Calculated properties

At the transition-state theory on ωB97M-V//r2SCAN+rVV10 level, the reaction C4H4N* + H2 → pyrrole + H* at a full inhibitor layer of pyrrole (bound by pyrrole + OH* → C4H4N* + H2O; 2.7 per nm²) on amorphous Al₂O₃ with 7.2 OH/nm² (in-plane cell area 1.11 nm², pressure of the gas 10 Pa) (remark: r2SCAN+rVV10 missed its lab check on layers' densities and losses; a higher saddle may lie on the way; one patch of a glass that a learned potential made; the slab has a lower form) shows an Arrhenius activation energy of the surface reaction starting from the adsorbed state at 250 °C of 1.82 eV, a log10 of the forward rate constant from the adsorbed state (s⁻¹) at 250 °C of -6.6, a lg(k_rev/s⁻¹), T = 250 °C of 4.6 and a log10 of the reactive sticking coefficient at 250 °C of -19.8.

At the HSE06 level, the Fᵢ-Al_Ga complex in monoclinic ZnGaInO₄ (P2/m, monoclinic) (Ga/Zn row ordering, 0 charge state, spin-1/2, near-C1 symmetry) shows a spin population summed over all Al atoms of 0.00 electrons, a spin population summed over all F atoms of 0.04 electrons, a spin population summed over all Ga atoms of -0.01 electrons, a spin population summed over all In atoms of 0.00 electrons, a spin population summed over all O atoms of 0.97 electrons and a spin population summed over all Zn atoms of 0.01 electrons.

According to r2SCAN on HSE06 geometries, the Cᵢ-Sn_Si complex in diamond cubic Si (charge -1, spin 1/2, about Cs symmetry, nucleus: Si with 1 C at 1.79 Å, 2 Si at 2.31 Å and 1 Sn at 2.62 Å, 2.67 Å from the atom with the most spin) (remark: probably depends on the cell's size; the isotropic part lacks core polarization) has a ²⁹Si isotropic hyperfine coupling constant of -47.0 MHz and an anisotropic part b of the silicon-29 hyperfine interaction (where A∥ = a + 2b) of -1.57 MHz.

At the PBEsol ΔSCF on r2SCAN+rVV10 geometries level, an F atom (bonded to C; one of 3 alike) of intact adsorbed CF3COOH on bare Ir(111) (coverage 0.98 per nm²) (remark: its lab check passed, but had no case like this) shows a F 1s BE (vs. EF, one-point calibration to experiment) of 686.86 eV.

According to detailed balance with unit sticking on RPBE//rev-vdW-DF2, AlI on Mo(110) (remark: the same calculation in rev-vdW-DF2 missed its lab check on binding energies) has a log10 of the desorption rate constant in s⁻¹ at 200 °C of -8.6, a log10 of the desorption rate constant in s⁻¹ at 300 °C of -4.4 and a log10 of the desorption rate constant in s⁻¹ at 400 °C of -1.4.

According to LDA, TiO₂:Sn (rutile, 7 Sn_Ti in 8 f.u.) (1 SQS cell, stress = 0) (remark: not checked against measurements) has an energy above the phase-separated mixture of 0.125 rutile TiO₂ and 0.875 rutile SnO₂ of 43.9 meV per formula unit.

At the r²SCAN level, the F_C-C_Si complex in 4H-SiC (P6₃mc, hexagonal) (energetically preferred configuration in each charge state) (remark: not checked against measurements) shows a V_rel (q = +1, EF = VBM) of -2.5 Å3, a charge-state +1 relaxation volume, Fermi level pinned to the conduction band edge of -2.2 Å3, a dE_f/dε_∥ ((001) biaxial strain, tension positive, charge state +1, EF = E_VBM) of -26 meV/%, a strain sensitivity of the defect formation energy under [100] uniaxial tensile stress, signed minimum over orientations (q = +1, Fermi level at VBM) of -38 meV/% and an upper limit over orientations of the formation energy vs. tensile strain slope, uniaxial stress along [100], charge +1, Fermi energy at the valence band edge of 44 meV/%.

At the ωB97M-V/SMD//B3LYP-D4 level, the aqueous cleavage of the Ga-N bond of [Ga(OH)3-NH2]⁻ (a cluster model of GaN in an alkali) by F⁻ (3 additional explicit waters, etchant concentration 1 mol L⁻¹, via initial coordination of the entering ligand to the metal, not the lowest route located) (remark: this method missed its lab check; continuum solvation is poor at so high a charge; the metal has fewer neighbors than in many solids, so may react far more easily than its film; the metal may hold too few waters; ωB97M-V's barriers on metals are below measured ones) shows a ΔG‡(25 °C, largest rise from reactants or any earlier minimum) of 51.0 kJ/mol.

At the optB86b-vdW on r2SCAN geometries level, Mo migration by the vacancy mechanism in ZrB2 (P6/mmm) (on Zr's site, paired with a vacancy of Zr) shows a magnetic moment of Mo at the transition state of 0.07 μB.

At the PBEsol on r2SCAN geometries level, Pd on W's site at the coherent twin boundary on (112) in W (Im-3m) (remark: not checked against measurements) shows a segregation energy at the site closest to the fault plane (negative = bound) of -0.441 eV and a ΔE_seg (most favorable site near the fault, negative = segregation favored) of -0.696 eV.

At the r2SCAN with HSE06 band edges level, the point defect Asᵢ in macedonite (TiPbO₃) (remark: a lower state may be missing; such peaks were too low in GaN) shows an emission peak energy for radiative hole capture in charge state -1 of 1.21 eV.

According to LAK on r2SCAN geometries, a Zn atom (bonded to 4 O; 3.74 Å from the defect) at an O vacancy holding one H (charge +1; as H on metal; the missing O was bonded to 1 In and 2 Zn; nearest metals Zn at 2.0 Å, Zn at 2.2 Å, In at 2.5 Å, Zn at 3.0 Å and In at 3.1 Å) in amorphous In-Ga-Zn-O (In:Ga:Zn = 2:1:3) (remark: such values missed their lab check; a learned potential made the glass) has a ⁶⁷Zn quadrupole coupling C_Q (eQV_zz/h) of 12.6 MHz.

At the HSE06 on r2SCAN geometries level, an In atom (bonded to 6 O at 2.11 to 2.31 Å) in amorphous In-Ga-Zn oxide (In:Ga:Zn = 10:1:1) (defect-free, quenched sample 1) (remark: such values missed their lab check, which had only other elements; a learned potential made the glass; the sign means little, as η is near 1) shows a C_Q (e²qQ/h) of ¹¹⁵In of -129 MHz.

According to ωB97M-V//ωB97X-D3(BJ), the gas-phase dissociation SiPhCl3⁺ → SiPhCl2 + Cl⁺ (remark: not checked against measurements) has a dissociation energy at 0 K of 8.55 eV.

According to scalar-relativistic MP2, the phosphorus–silver neutral-atom pair in isolation (state: lowest found, energy reference: free atoms) (remark: not checked against measurements) has an E_int at R = 1.2 Å of 40.19 eV, an E_int at R = 1.3 Å of 25.21 eV, an E_int at R = 1.4 Å of 15.47 eV, an E_int at R = 1.5 Å of 9.234 eV, an E_int at R = 1.6 Å of 5.092 eV and an E_int at R = 1.8 Å of 0.714 eV.

According to DD-RSH-CAM, the point defect La_W in 2H-WSe₂ (remark: the carriers may be the host's own; not converged with the cell's size; less sure for a partly filled d or f shell; this method missed its lab check) has a (0/-) level relative to the valence band maximum of 0.44 eV, a (0/-) level's depth below the conduction band minimum of 1.07 eV, a (-/2-) level relative to the valence band maximum of 0.85 eV and a (-/2-) level's depth below the conduction band minimum of 0.66 eV.